First-principles data

Compound; Symmetry; System; Method; Formation energy with Fermi level at valence band top (charge +1) [eV]; Formation energy with Fermi level at valence band top (charge 0) [eV]; Formation energy with Fermi level at valence band top (charge -1) [eV]
barium yttrium oxide; Pnma, no. 62; point defect K_Ba, in the growth that favours it most; r2SCAN with HSE06 band edges; 0.91; 1.19; 1.94